Computed values

PBEsol on r2SCAN+rVV10 geometries run on substrate-free ZrO2 film with a thickness of 5 cation layers, cut parallel to the (111) plane of the polar Pca21 crystal, polarization along c, per 46 Å² cell: 3 H2O on each side, 1 H⁺ removed from the positive side and added to the negative side (remark: not checked against measurements; sensitive to the arrangement of H) finished: difference in vacuum energy level, positively poled face minus negatively poled face = -0.43 eV